DFT results

Experiment gives unstrained Ta2O5 (phase not stated) a band gap of 4.2 eV (300 K). Calculations on B-tantala (uniaxial strain ∥ [100]: -3%) with HSE06 yield a calculated band gap of 4.87 eV.
With HSE06, we obtain for VTe (Cmcm) a calculated band gap of 0.33 eV.